Simulation summary

Calculations on the recoil ejection of NH3 from the surface of AlN(0001):NH2(0.75 ML)+NH3(0.25 ML) on top Al atoms (kick along the outward normal to the group NH3 as a whole, which has 1 N-Al bond to the surface and whose N lies 0.61 Å below the highest atom, 1.00 nm² cell at 0 K, one trajectory after a recoil of 2.618 eV) with r²SCAN molecular dynamics (remark: may be off, as the trajectory didn't conserve energy well) yield a potential energy change at 10.3 fs of 0.80 eV, a potential energy change at 23.8 fs of 1.63 eV, a potential energy change at 40.3 fs of 2.03 eV, a potential energy change at 64.3 fs of 1.94 eV, a potential energy change at 89.8 fs of 1.91 eV and a potential energy change at 119.8 fs of 2.26 eV. With r²SCAN molecular dynamics, we obtain for one impact of a neutral 50 eV Ar atom on α-cristobalite SiO2(101) with 4.9 OCH3 per nm² (incident along the normal, on a line that passes 2.00 Å from H 1.9 Å above the top and 1.51 Å from H 0.6 Å above the top, slab at 0 K, depths below the host's highest atom, negative above it) (remark: one trajectory, not a mean) a potential energy change at 26.2 fs of 3.73 eV, a potential energy change at 30.6 fs of 3.50 eV, a potential energy change at 49 fs of 6.42 eV, a potential energy change at 68.4 fs of 27.29 eV, a potential energy change at 117.7 fs of 19.81 eV and a potential energy change at 253.4 fs of 9.22 eV. With r²SCAN molecular dynamics, we obtain for the recoil ejection of O from the surface of initially bare Al(111), then modified (added O: 4.8 per nm²) (kick along the outward normal to the O atom, which has 3 O-Al bonds to the surface and lies 0.01 Å below the highest atom, 0.83 nm² cell at 0 K, one trajectory after a recoil of 9.763 eV) a potential energy change at 60.09 fs of 7.86 eV, a potential energy change at 76.22 fs of 8.19 eV, a potential energy change at 94.17 fs of 8.49 eV and a potential energy change at 115.17 fs of 8.79 eV. Calculations on one impact of a neutral 25 eV Ar atom on free monolayer of h-BN (incident along the normal, aimed at a point 0.1 Å from the highest B atom, on a line that passes 0.10 Å from B at the top and 1.38 Å from N at the top, slab at 0 K, depths below the host's highest atom, negative above it) with r²SCAN molecular dynamics (remark: one trajectory, not a mean) yield a potential energy change at 72.9 fs of 9.54 eV, a potential energy change at 107.4 fs of 13.38 eV, a potential energy change at 149.3 fs of 10.60 eV and a potential energy change at 191.2 fs of 11.86 eV. Calculations on the recoil ejection of Ti(OH) from the surface of hydroxylated anatase TiO2(001), with 4.7 terminal OH per nm² (kick along the outward normal to the group Ti(OH) as a whole, which has 4 Ti-O bonds to the surface and whose Ti lies 2.25 Å below the highest atom, 1.28 nm² cell at 0 K, one trajectory after a recoil of 16.73 eV) with r²SCAN molecular dynamics yield a potential energy change at 89.22 fs of 12.52 eV, a potential energy change at 107.56 fs of 11.69 eV and a potential energy change at 124.94 fs of 11.87 eV. With r²SCAN molecular dynamics, we obtain for one impact of a neutral 25 eV F atom on clean monoclinic HfO2(-111) surface (incident along the normal, on a line that passes 0.80 Å from O 1.2 Å below the top and 1.59 Å from Hf 1.2 Å below the top, slab at 0 K, depths below the host's highest atom, negative above it) (remark: one trajectory, not a mean) a potential energy change at 22.1 fs of 8.78 eV, a potential energy change at 29.5 fs of 4.58 eV, a potential energy change at 52 fs of 8.90 eV, a potential energy change at 120.3 fs of 11.48 eV, a potential energy change at 194.5 fs of 10.78 eV and a potential energy change at 276.8 fs of 9.71 eV. With r²SCAN molecular dynamics, we obtain for the recoil ejection of MoBr from the surface of initially clean Mo(110) with 3.6 Br atoms added per nm² (kick along the outward normal to the group MoBr as a whole with ligands that it shared with its neighbours, which has 10 Mo-Mo and 2 Br-Mo bonds to the surface and whose Mo lies 2.07 Å below the highest atom, 0.84 nm² cell at 0 K, one trajectory after a recoil of 9.744 eV) a potential energy change at 169.7 fs of 7.75 eV, a potential energy change at 229.36 fs of 8.09 eV and a potential energy change at 313.36 fs of 8.25 eV. Calculations on the recoil ejection of ZrF from the surface of monoclinic ZrO2 (-111) slab, initially bare and then modified by exchanging O for 2 F (0.8 per nm²) (kick along the outward normal to the group ZrF as a whole with ligands that it shared with its neighbours, which has 5 Zr-O, 1 Zr-F and 1 F-Zr bonds to the surface and whose Zr lies 1.15 Å below the highest atom, 1.33 nm² cell at 0 K, one trajectory after a recoil of 21.11 eV) with r²SCAN molecular dynamics (remark: may be off, as the trajectory didn't conserve energy well) yield a potential energy change at 105.12 fs of 12.40 eV, a potential energy change at 148.75 fs of 13.56 eV, a potential energy change at 211.45 fs of 13.11 eV and a potential energy change at 289.43 fs of 13.50 eV. Calculations on the recoil ejection of W from the surface of bare WC(0001), ending in W (kick along the outward normal to the W atom, which has 3 W-C bonds to the surface and is outermost, 0.88 nm² cell at 0 K, one trajectory after a recoil of 13.21 eV) with r²SCAN molecular dynamics yield a potential energy change at 173.84 fs of 11.92 eV, a potential energy change at 231.03 fs of 11.95 eV and a potential energy change at 303.81 fs of 12.45 eV. With r²SCAN molecular dynamics, we obtain for one impact of a neutral 50 eV Ar atom on bare MgO(100) (incident along the normal, on a line that passes 0.62 Å from O at the top and 1.48 Å from Mg at the top, slab at 0 K, depths below the host's highest atom, negative above it) (remark: one trajectory, not a mean) a potential energy change at 306.1 fs of 23.60 eV and a potential energy change at 348.1 fs of 22.29 eV. With r²SCAN molecular dynamics, we obtain for one impact of a neutral 50 eV Ar atom on Si(100)-(2×1), with one H on each dimer atom (incident along the normal, on a line that passes 0.35 Å from H 1.4 Å above the top and 0.28 Å from Si at the top, slab at 0 K, depths below the host's highest atom, negative above it) (remark: one trajectory, not a mean) a potential energy change at 352.8 fs of 17.74 eV and a potential energy change at 436.4 fs of 19.18 eV. With r²SCAN molecular dynamics, we obtain for one impact of a neutral 50 eV Ar atom on monolayer WSe2 (incident along the normal, on a line that passes 1.12 Å from Se at the top and 1.16 Å from W 1.7 Å below the top, slab at 0 K, depths below the host's highest atom, negative above it) (remark: one trajectory, not a mean) a potential energy change at 0.8 fs of -0.02 eV, a potential energy change at 5 fs of 0.07 eV, a potential energy change at 9.2 fs of 0.84 eV, a potential energy change at 13.5 fs of 4.55 eV, a potential energy change at 18.1 fs of 15.22 eV and a potential energy change at 20.2 fs of 19.94 eV.